DFT results

Calculations on a Ga atom (bonded to 5 O; to 4 O without the defect; 3.88 Å from the defect) at interstitial H (charge -1; as H on metal; nearest metals Ga at 1.5 Å, Zn at 2.1 Å, Ga at 2.7 Å, Zn at 2.9 Å and Ga at 3.1 Å) in amorphous ternary oxide containing gallium and zinc in a mole ratio of 1 to 1 with r2SCAN (remark: such values missed their lab check; a learned potential made the glass; usually not the lowest form at this charge; includes a lasting rearrangement of the glass) yield a quadrupole coupling C_Q of ⁷¹Ga of -11.8 MHz and a field-gradient asymmetry η of 0.60.
With HSE06, we obtain for substitutional Ga on an Hf site near the amorphous HfO<sub>2</sub>/amorphous InGaZn<sub>4</sub>O<sub>7</sub> interface (2.1 Å into the amorphous HfO2 from interface 2, at a site bonded to 8 O, Fermi level at the VBM of amorphous InGaZn4O7, against α-Ga and hcp Hf) (remark: one site in one model; a hybrid's energy for a metal is a doubtful reference; not checked against measurements) a formation energy (charge +2) of 3.72 eV, a formation energy (charge +1) of 4.85 eV, a formation energy (charge 0) of 7.30 eV and a formation energy (charge -1) of 8.60 eV.
With r2SCAN, we obtain for a CuInP<sub>2</sub>S<sub>6</sub>-type monolayer of AgBiP<sub>2</sub>S<sub>6</sub> (undistorted form, lattice and atoms fully relaxed) (remark: not checked against measurements; it has no polar well) an energy relative to the polar form of -0.02 meV per 10-atom cell.
Calculations on Co(iPr-dad)2 adsorbed on Co/Si-terminated CoSi(100) precovered with 2.6 CH3 per nm² (1.56 nm² cell, iPr-dad: 1,4-diisopropyl-1,4-diazabutadiene) with RPBE//rev-vdW-DF2 (remark: the same calculation in rev-vdW-DF2 missed its lab check on clean surfaces; the program warned about an electronic state) yield an adsorption energy (negative if bound) of 0.98 eV and a change in adsorption energy from the clean surface (positive if weaker) of 0.22 eV.
With RPBE//r2SCAN+rVV10, we obtain for the reaction Ga(CH3)2* + H* → GaCH3* + CH4(g) (elimination from an adsorbed fragment; the group's CH3 leaves with the other site's H) at two bonded surface atoms (Ge-Ga(CH3)2 and Ge-H) on H-terminated Ge(110) except at the reaction site (1.36 nm² simulation cell) (remark: not checked against measurements) a reaction energy (to the separated products) of -0.01 eV, a reaction energy (to the adsorbed products, before desorption) of 0.09 eV and a desorption energy of the gaseous product of -0.10 eV.
With r2SCAN+rVV10//rev-vdW-DF2, we obtain for the reaction Al(N(CH3)2)3* → Al(N(CH3)2)2* + N(CH3)2* on Al-terminated θ-CuAl2(001) precovered with 2.2 dmap per nm² (1.83 nm² cell, dmap: 1-dimethylamino-2-propoxide) (remark: the same calculation in rev-vdW-DF2 missed its lab check on clean surfaces' barriers; the surface itself rearranges; the layer rearranges into a higher form than its reference, and a lower one may exist; any barrier to entering the layer is left out) an energy of the transition state relative to the gas-phase reactant of 0.07 eV.
Calculations on the bound Ar–vacancy pair, with the vacancy on the Ti site, in pentatitanium trisilicide (No. 193) (energetically most favorable Ti site, Ar adjacent to 5 Ti and 3 Si) with r2SCAN yield a vibrational energy ħω of Ar in the fixed host (lowest of three modes) of 10 meV, a vibrational energy ħω of Ar in the fixed host (middle of three modes) of 28 meV and a vibrational energy ħω of Ar in the fixed host (highest of three modes) of 30 meV.
With RPBE ΔSCF on r2SCAN+rVV10 geometries, we obtain for a surface Ta atom (bonded to 5 N, and to Cl of the adsorbate; 0.6 Å below the adsorbate-free surface's top heavy atom; one of 4 alike) beside reacted SnCl4 (split into Cl2Sn (on Ta) and 2 × Cl (on Ta)) on clean c-TaN(100) with a distorted structure (at a coverage of 0.65/nm²) (remark: its lab check passed, but had no case like this; the thin slab distorts; the surface is metastable, as it has a lower form; the slab is probably too thin, so it may be 0.4 eV off; its calibration, in a metal, may not carry over; other products may be lower) a core-level Ta 4f7/2 binding energy (from the Fermi level, calibrated to one measured line) of 23.90 eV.